Simulation summary

NaCl-type ZnO with 4.17% Na and 4.17% B substitution on the cation sublattice, unstressed, disorder represented by a single Zn₄₄Na₂B₂O₄₈ quasirandom cell | DFT-r2SCAN (remark: the same calculation in r2SCAN+rVV10 missed its lab check) | energy above the wurtzite phase: 193.2 meV per formula unit
amorphous SiO₂ with free OH (rearranged, 2.8 HCl adsorbed per nm²), 1.45 nm² surface cell | r2SCAN+rVV10 (remark: a rebuilt layer, which a real surface needn't reach; one patch of a glass that a learned potential made) | mean Bader charge of surface Si bonded to 1 added Cl, after modification: 3.29 e | post-modification average Si–O back-bond distance (unbroken bonds) at surface Si sites with 1 added Cl: 1.617 Å
monoclinic ZrO₂, Si_Zr–Nb_Zr complex, lowest-energy structure taken separately for each charge | DFT-r2SCAN (remark: not checked against measurements) | Ω_rel at q = 0: 0.4 Å^3
hydroxylated monoclinic HfO₂ (1̄11) facet with 2.3 terminal OH and 2.3 μ-OH groups per nm², Ti atom (in C6H15O3Ti; bonded to 3 O, and to 2 O of the surface) of the adsorbed product of the step O-Ti(OiPr)3* + H2O → O-Ti(OH)(OiPr)2* + iPrOH (earlier: Ti(OiPr)4 binds at O-H and loses OiPr as iPrOH), 0.76 nm⁻² coverage | HSE06 ΔSCF on r2SCAN+rVV10 geometries (remark: not checked against measurements; the product may have lower forms; less sure for a transition metal in a compound) | core-level Ti 2p3/2 binding-energy shift (relative to Ti bonded to 4 O in gaseous Ti(OiPr)4): 0.22 eV
HfZrO₄ (Pc, monoclinic), C_O–Al_Zr complex, polar orthorhombic phase, Hf and Zr in alternate (001) planes, charge 0, spin 1/2, on the O site with 1 Hf and 2 Zr at a mean 2.11 Å, about C1 symmetry, nucleus: Al with 3 O at 1.77 to 1.85 Å and 1 C at 1.94 Å, part of the defect, 1.94 Å from the atom with the most spin | r2SCAN on HSE06 geometries | ²⁷Al quadrupolar coupling constant: -18.4 MHz | net unpaired spin inside the atomic Voronoi polyhedron: 0.009 electrons
SiHCl₃ + GeH₂ → GeH₃SiCl₃ (insertion, gas phase) | transition-state theory with Eckart tunneling on CCSD(T)//ωB97X-D3(BJ) (remark: the same calculation in ωB97M-V missed its lab check on rates; a lower saddle may exist; overstated, as the saddle lies below the reactants; may be far slower at low pressure; its basis overbinds saddles with such heavy atoms, so the barrier is probably too low) | log10 of the high-pressure-limit rate constant (cm³ molecule⁻¹ s⁻¹) at 100 °C: -12.7 | log10 of the high-pressure-limit rate constant (cm³ molecule⁻¹ s⁻¹) at 200 °C: -12.9 | log10 of the high-pressure-limit rate constant (cm³ molecule⁻¹ s⁻¹) at 300 °C: -13.0 | log10 of the high-pressure-limit rate constant (cm³ molecule⁻¹ s⁻¹) at 400 °C: -13.1
initially bare 4H-SiC(112̄0) after adsorption of 29.8 H per nm², removal of one surface atom as SiH3(g), 1.07 nm² surface cell | HSE06//r2SCAN+rVV10 (remark: not checked against measurements; a rebuilt layer, which a real surface needn't reach; an upper bound) | energy required for removal at the least strongly held site found, any ligands being taken from the surface: 3.71 eV
the reaction CCCHCC* → CCHCC* + C* on Al/Ru-terminated RuAl(110) | RPBE//rev-vdW-DF2 | activation barrier relative to the adsorbed reactant: 1.64 eV
Ti5Si3 (P63/mcm), S migration by the interstitial mechanism, at the highest saddle for diffusion along [001], S next to 3 Ti | DFT-r2SCAN | nearest S–Ti separation: 2.24 Å | d(S–nearest ideal Ti site): 1.86 Å | jump length λ of the sulfur atom: 2.56 Å
splitting of surface-bound H₂O₂ into 2 surface-bound OH fragments on molybdenum(110) with a pre-existing chlorine coverage of 8.9 atoms per nm², surface cell area 1.12 nm² | rev-vdW-DF2 (remark: this method missed its lab check on clean surfaces' barriers; the barrier may be too high, as the path starts above the reactants' lowest state; the layer rearranges into a higher form than its reference, and a lower one may exist; the saddle is mainly another motion than the bond's breaking) | apparent activation energy relative to the gas-phase reactant: 0.71 eV
hafnon (HfSiO₄), F_O–Al_Si complex, charge +1, spin 1/2, about C1 symmetry, nucleus: Hf with 8 O at 2.05 to 2.29 Å, 2.2 Å from the atom with the most spin | DFT-HSE06 | net unpaired spin inside the atomic Voronoi polyhedron: -0.010 electrons | p-orbital spin population in the atom's PAW sphere: -0.001 electrons | d-orbital spin population in the atom's PAW sphere: -0.010 electrons
an O vacancy near the interface of orthorhombic Hf0.5Zr0.5O2(100) on amorphous Al2O3, 1.3 Å into the amorphous Al2O3 from interface 1, at a site bonded to 3 Al | TASK (remark: one site in one model; shallow levels aren't counted; includes a wider rearrangement of the stack; a lower structure may be missing) | stable charge state with the Fermi level at the VBM of orthorhombic Hf₀.₅Zr₀.₅O₂: 2 e | favoured charge state with the Fermi level at the conduction band edge of orthorhombic Hf₀.₅Zr₀.₅O₂: 0.00 e
InP, As_In, charge +1, spin 1/2, about Td symmetry, nucleus: P with 4 In at 2.56 to 2.57 Å, 4.23 Å from the atom with the most spin, mean of 12 alike | DD-PBE0 on HSE06 geometries (remark: the isotropic part lacks core polarization) | A_iso(³¹P): 19.3 MHz | axial hyperfine parameter b of phosphorus-31 (with A∥ = a + 2b): 3.52 MHz
rhombohedral Bi2Te3 (R-3m), interstitial Ag | r2SCAN+rVV10 with HSE06 band edges + a hydrogenic model with r2SCAN's band mass (remark: a lower state may be missing; spin-orbit coupling matters here, and is left out; less sure for a partly filled d or f shell; this method missed its lab check) | (+/0) defect level above the top of the valence band: 0.84 eV | (+/0) defect level below the bottom of the conduction band: 0.00 eV
amorphous oxide with a metal composition of In:Ga:Zn = 1:1:4, O atom (bonded to 1 Ga and 2 Zn; 3.30 Å from the defect) at interstitial H (charge -1; as a hydroxyl; nearest metals Zn at 2.3 Å, Zn at 2.7 Å, Zn at 2.7 Å, Ga at 2.8 Å and In at 2.8 Å) | DFT-r2SCAN (remark: not checked against measurements; a learned potential made the glass; metals trap two of the electrons, and in HSE06 such forms are almost never as stable as charge +1; includes a lasting rearrangement of the glass; without the cell's charged background, about 0.2 eV higher per unit of positive charge; with the core hole its sign may differ) | initial-state O 1s binding energy relative to the average for oxygen in the defect-free film: -0.10 eV | initial-state O 1s core-level binding energy shift relative to the same atom in the defect-free structure: -0.09 eV
B diffusion along the Σ17 (530)[001] symmetric tilt grain boundary in bcc W | DFT-r2SCAN (remark: this method missed its lab check) | E(substitutional B) − E(most stable B state there): 1.77 eV | E(B_i) − E(most stable B state there): 0.00 eV